Simulation summary

Within HSE06, a N_C-N_C pair in 4H-SiC (global-minimum configuration found for each charge state) (remark: the pair may not be bound; not checked against measurements) is found to have a relaxation volume in charge state +1 with the Fermi level at the valence band maximum of -4.6 Å3, a trace of the relaxation volume tensor for q = +1, EF at the CBM of -4.2 Å3, a formation energy shift per percent of tensile biaxial (001) strain, q = +1, at EF = EV of 51 meV/%, a minimum ∂E_form/∂ε over orientations, uniaxial tension along [100] with lateral relaxation, charge state +1, Fermi level at Ev of 0 meV/% and a maximum strain derivative of the defect formation energy over orientations, uniaxial tension along [100], charge state +1, Fermi level at the VBM of 60 meV/%.